Calculated properties

Formula	Symmetry	System	Functional	Remark	Result
C15 TaV2	-	+1.6% biaxial strain in the (111) plane, other dimensions held	PET-MAD-S 1.6 (machine-learned potential)	-	E_strained − E_unstrained 8.960 meV atom⁻¹; average in-plane stress (tensile positive) 5.815 GPa
PbSn4SeTe4	I4mm, no. 107	+1% biaxial strain in the (100) plane	LDA	-	E_strained − E_unstrained 1.411 meV atom⁻¹; average in-plane stress (tensile positive) 0.720 GPa
2H-WSe2	P63/mmc	-3% uniaxial strain along [0001], other dimensions held	GFN1-xTB (tight binding)	-	E_strained − E_unstrained 5.011 meV atom⁻¹; σ_uniaxial (tensile > 0) -3.165 GPa
layered hexagonal MgMoN2	-	+4.5% biaxial strain in the (10-10) plane, other dimensions held	rev-vdW-DF2	-	E_strained − E_unstrained 67.39 meV atom⁻¹; average in-plane stress (tensile positive) 22.44 GPa
In3AlP4	R3m	+0.75% shear strain between [11-20] and [0001]	r2SCAN	-	E_strained − E_unstrained 0.140 meV atom⁻¹; τ 0.246 GPa
lead monoxide	I4/m, no. 87	+1.2% shear strain between [100] and [001]	r2SCAN+rVV10	-	E_strained − E_unstrained 0.012 meV atom⁻¹; τ 0.015 GPa
Cu2SiO3	Cmc21, no. 36	+1.6% biaxial strain in the (100) plane	PET-MAD-S 1.6+D3(BJ) (machine-learned potential)	-	E_strained − E_unstrained 4.641 meV atom⁻¹; average in-plane stress (tensile positive) 4.465 GPa
CdHg2Zn2Se5	I-4m2	-1% biaxial strain in the (001) plane	PET-OMat-S (machine-learned potential)	-	E_strained − E_unstrained 0.865 meV atom⁻¹; average in-plane stress (tensile positive) -0.500 GPa
magnesium aluminum oxide spinel	Fd-3m, no. 227	-4.5% uniaxial strain along [111]	PBEsol	-	E_strained − E_unstrained 21.59 meV atom⁻¹; σ_uniaxial (tensile > 0) -15.77 GPa
InGaAl2P2Sb2	P2, no. 3	+1.2% biaxial strain in the (001) plane	PET-OMat-S (machine-learned potential)	-	E_strained − E_unstrained 1.971 meV atom⁻¹; average in-plane stress (tensile positive) 0.978 GPa
gamma-TaNO	-	-3% uniaxial strain along [001]	r2SCAN	-	E_strained − E_unstrained 11.27 meV atom⁻¹; σ_uniaxial (tensile > 0) -8.612 GPa
AlNbO4	Cmmm	+3% uniaxial strain along [100]	SCAN+rVV10	-	E_strained − E_unstrained 16.15 meV atom⁻¹; σ_uniaxial (tensile > 0) 16.94 GPa
wurtzite zinc(II) sulfide	P63mc, no. 186	+2.25% shear strain between [1-100] and [0001]	vdW-DF3-opt2	-	E_strained − E_unstrained 0.835 meV atom⁻¹; τ 0.607 GPa
Sc2InAl2N5	C2/m, no. 12	+1% biaxial strain in the (001) plane	PBEsol	-	E_strained − E_unstrained 2.662 meV atom⁻¹; average in-plane stress (tensile positive) 4.031 GPa
Ag2CdGeSe3Te	Cm, no. 8	+1.6% biaxial strain in the (010) plane, other dimensions held	r2SCAN	-	E_strained − E_unstrained 4.730 meV atom⁻¹; average in-plane stress (tensile positive) 1.648 GPa
Ti4Ni4In2BiSb	I-4	-1.5% biaxial strain in the (001) plane	LDA	-	E_strained − E_unstrained 6.559 meV atom⁻¹; average in-plane stress (tensile positive) -4.244 GPa
InGa3P3Sb	Pm, no. 6	+2.25% shear strain between [010] and [100]	MACE-MPA-0 (machine-learned potential)	-	E_strained − E_unstrained 1.251 meV atom⁻¹; τ 0.726 GPa
ordered Hf0.5Zr0.5S2	P2/m, no. 10	-1.6% biaxial strain in the (001) plane	PET-MAD-S 1.6+D3(BJ) (machine-learned potential)	-	E_strained − E_unstrained 3.512 meV atom⁻¹; average in-plane stress (tensile positive) -1.611 GPa
chalcopyrite cadmium silicon phosphide	-	-1% biaxial strain in the (100) plane	r2SCAN	-	E_strained − E_unstrained 1.665 meV atom⁻¹; average in-plane stress (tensile positive) -1.265 GPa
Cs2LiAuF6	I4/mmm, no. 139	+2.25% shear strain between [110] and [001]	PBEsol	-	E_strained − E_unstrained 0.410 meV atom⁻¹; τ 0.337 GPa
alpha-Bi2SeO5	Aem2	+3% biaxial strain in the (001) plane	r2SCAN+D3(BJ)	-	E_strained − E_unstrained 6.756 meV atom⁻¹; average in-plane stress (tensile positive) 2.075 GPa
CdAlAsSe	R3m	-2% biaxial strain in the (0001) plane	SCAN	-	E_strained − E_unstrained 7.568 meV atom⁻¹; average in-plane stress (tensile positive) -2.361 GPa
geikielite (magnesium metatitanate)	-	+2% biaxial strain in the (11-20) plane	LDA	-	E_strained − E_unstrained 7.634 meV atom⁻¹; average in-plane stress (tensile positive) 5.995 GPa
SrBeSbH	P3m1, no. 156	-3% uniaxial strain along [0001]	PBEsol	-	E_strained − E_unstrained 3.818 meV atom⁻¹; σ_uniaxial (tensile > 0) -2.181 GPa
ScZnAlO4	R3m, no. 160	-3.6% uniaxial strain along [0001]	r2SCAN	-	E_strained − E_unstrained 10.43 meV atom⁻¹; σ_uniaxial (tensile > 0) -8.356 GPa
frankdicksonite (barium fluoride)	-	+1.6% biaxial strain in the (110) plane	r2SCAN	-	E_strained − E_unstrained 2.477 meV atom⁻¹; average in-plane stress (tensile positive) 1.540 GPa
cobalt distannide	Fm-3m, no. 225	+0.5% biaxial strain in the (001) plane	MACE-MPA-0 (machine-learned potential)	-	E_strained − E_unstrained 0.546 meV atom⁻¹; average in-plane stress (tensile positive) 0.886 GPa
Sn7Se2Te5	C2/m, no. 12	+4.5% shear strain between [100] and [010]	PBEsol	-	E_strained − E_unstrained 10.52 meV atom⁻¹; τ 2.528 GPa
cubic magnesium silicide	-	+2% uniaxial strain along [111], other dimensions held	PET-OMat-S (machine-learned potential)	-	E_strained − E_unstrained 3.121 meV atom⁻¹; σ_uniaxial (tensile > 0) 2.186 GPa
CdHg2ZnTeS3	Amm2, no. 38	+2.25% shear strain between [010] and [001]	Stillinger-Weber (force field)	-	E_strained − E_unstrained 1.337 meV atom⁻¹; τ 0.738 GPa
tellurium dioxide	C2, no. 5	+3% biaxial strain in the (100) plane, other dimensions held	PBEsol	doubtful: it relaxed to a cell whose proportions differ from the given one's by over 8%	E_strained − E_unstrained 7.094 meV atom⁻¹; average in-plane stress (tensile positive) 2.302 GPa
Mn6InGaC2	Fm-3m	+1% uniaxial strain along [001]	PET-OMat-S (machine-learned potential)	-	E_strained − E_unstrained 0.767 meV atom⁻¹; σ_uniaxial (tensile > 0) 2.005 GPa